Calculated properties

Compound, Symmetry, Case, Functional, Remark, Result
θ-Al2O3, C2/m, "interstitial Cl, in the lowest form on its migration path", HSE06, a rival form or path lies close; not checked against measurements, "lowest principal value of the elastic dipole (positive if it expands the crystal) (charge +1, Fermi level at the valence band top) 12.6 eV; middle principal value of the elastic dipole (positive if it expands the crystal) (charge +1, Fermi level at the valence band top) 17.9 eV; highest principal value of the elastic dipole (positive if it expands the crystal) (charge +1, Fermi level at the valence band top) 39.7 eV"
3C-SiC, -, "scandium-on-silicon substitution (Sc_Si), lowest formation energy configuration for each q", DD-r2SCAN, the spin is unsure; not checked against measurements, "lowest principal value of the elastic dipole (positive if it expands the crystal) (charge +1, Fermi level at the valence band top) 13.1 eV; middle principal value of the elastic dipole (positive if it expands the crystal) (charge +1, Fermi level at the valence band top) 13.3 eV; highest principal value of the elastic dipole (positive if it expands the crystal) (charge +1, Fermi level at the valence band top) 14.1 eV"
β-Ga2O3, C2/m, "Ti on Ga's site next to a vacancy of Ga, in its lowest form at each charge", r²SCAN, the spin is unsure; the supercell may bias an open shell's anisotropy; not checked against measurements, "lowest principal value of the elastic dipole (positive if it expands the crystal) (charge +1, Fermi level at the valence band top) -6.5 eV; middle principal value of the elastic dipole (positive if it expands the crystal) (charge +1, Fermi level at the valence band top) 0.6 eV; highest principal value of the elastic dipole (positive if it expands the crystal) (charge +1, Fermi level at the valence band top) 3.4 eV"
diamond cubic Si, Fd-3m, "Au on Si's site next to Se on Si's site, in its lowest form at each charge", HSE06, -, lowest principal value of the elastic dipole (positive if it expands the crystal) (charge 0) -0.4 eV; middle principal value of the elastic dipole (positive if it expands the crystal) (charge 0) 7.2 eV; highest principal value of the elastic dipole (positive if it expands the crystal) (charge 0) 8.5 eV
wurtzite AlN, -, "complex formed by a zinc-on-aluminum substitution and a sulfur-on-nitrogen substitution (Zn_Al–S_N), lowest formation energy configuration for each q", DD-r2SCAN, not checked against measurements, "lowest principal value of the elastic dipole (positive if it expands the crystal) (charge +1, Fermi level at the valence band top) 17.9 eV; middle principal value of the elastic dipole (positive if it expands the crystal) (charge +1, Fermi level at the valence band top) 20.8 eV; highest principal value of the elastic dipole (positive if it expands the crystal) (charge +1, Fermi level at the valence band top) 24.1 eV"
monoclinic HfO2, P21/c, "Si on Hf's site next to Ti on Hf's site, in its lowest form at each charge", r²SCAN, the spin is unsure; not checked against measurements, "lowest principal value of the elastic dipole (positive if it expands the crystal) (charge -2, Fermi level at the valence band top) -5.0 eV; middle principal value of the elastic dipole (positive if it expands the crystal) (charge -2, Fermi level at the valence band top) 2.9 eV; highest principal value of the elastic dipole (positive if it expands the crystal) (charge -2, Fermi level at the valence band top) 10.4 eV"
hafnon (HfSiO4), -, "palladium interstitial (Pd_i), in the most stable geometry along its diffusion pathway", PBEsol, not checked against measurements, lowest principal value of the elastic dipole (positive if it expands the crystal) (charge 0) 12.4 eV; middle principal value of the elastic dipole (positive if it expands the crystal) (charge 0) 12.8 eV; highest principal value of the elastic dipole (positive if it expands the crystal) (charge 0) 16.7 eV
cubic Y2O3, Ia-3, "complex formed by a missing yttrium atom and a gallium-on-yttrium substitution (V_Y–Ga_Y), in the most stable geometry along its diffusion pathway", r²SCAN, a rival form or path lies close; not checked against measurements, "lowest principal value of the elastic dipole (positive if it expands the crystal) (charge -3, Fermi level at the valence band top) -3.4 eV; middle principal value of the elastic dipole (positive if it expands the crystal) (charge -3, Fermi level at the valence band top) 5.9 eV; highest principal value of the elastic dipole (positive if it expands the crystal) (charge -3, Fermi level at the valence band top) 16.5 eV"
monoclinic ZrO2, P21/c, "C on O's site next to Ge on Zr's site, in its lowest form at each charge", HSE06, not checked against measurements, "lowest principal value of the elastic dipole (positive if it expands the crystal) (charge +4, Fermi level at the valence band top) 0.3 eV; middle principal value of the elastic dipole (positive if it expands the crystal) (charge +4, Fermi level at the valence band top) 11.0 eV; highest principal value of the elastic dipole (positive if it expands the crystal) (charge +4, Fermi level at the valence band top) 24.5 eV"
alpha-quartz SiO2, P3221, "complex formed by a hydrogen interstitial and a magnesium-on-silicon substitution (H_i–Mg_Si), lowest formation energy configuration for each q", DD-r2SCAN, not checked against measurements, "lowest principal value of the elastic dipole (positive if it expands the crystal) (charge -1, Fermi level at the valence band top) 0.1 eV; middle principal value of the elastic dipole (positive if it expands the crystal) (charge -1, Fermi level at the valence band top) 2.3 eV; highest principal value of the elastic dipole (positive if it expands the crystal) (charge -1, Fermi level at the valence band top) 9.5 eV"